Simulation summary

According to GGA-PBEsol, fcc Cu Σ3(111)[1-10] symmetrical tilt grain boundary with F solute (one impurity atom per 0.66 nm²) (remark: the same calculation in r2SCAN missed its lab check) has an impurity segregation energy from substitutional solution in bulk copper, energetically most favourable site (negative if bound) of 0.00 eV.